NbN (niobium nitride) (P6̄m2, No. 187), point defect Oᵢ, 1 bar O₂ atmosphere, in the absence of compound formation by PBEsol on rescaled r²SCAN geometries (remark: not checked against measurements) → log10 of the solubility in O atoms per host atom (100 °C) -11.1, log10 of the solubility in O atoms per host atom (400 °C) -8.6, log10 of the solubility in O atoms per host atom (800 °C) -7.3
VC (Fm-3m), interstitial O, O takes a site of C and pushes that atom out, under 1 bar of O2, if no compound forms by r²SCAN (remark: not checked against measurements; run without spin, though r2SCAN would give the crystal moments) → log10 of the solubility in O atoms per host atom (100 °C) -7.0, log10 of the solubility in O atoms per host atom (400 °C) -5.6, log10 of the solubility in O atoms per host atom (800 °C) -4.8
NiSi (nickel monosilicide) (Pnma, No. 62), point defect Oᵢ, p(H₂O) = p(H₂) = 1 bar, assuming no compound formation by PBEsol on rescaled r²SCAN geometries (remark: not checked against measurements) → log10 of the solubility in O atoms per host atom (100 °C) -36.5, log10 of the solubility in O atoms per host atom (400 °C) -21.2, log10 of the solubility in O atoms per host atom (800 °C) -13.9
ZrC (zirconium carbide) (Fm3̄m, No. 225), point defect Oᵢ, O pushes one C aside and takes its lattice position, H₂O/H₂ atmosphere at 1 bar of each gas, barring compound formation by r²SCAN (remark: not checked against measurements) → log10 of the solubility in O atoms per host atom (100 °C) -13.6, log10 of the solubility in O atoms per host atom (400 °C) -7.9, log10 of the solubility in O atoms per host atom (800 °C) -5.0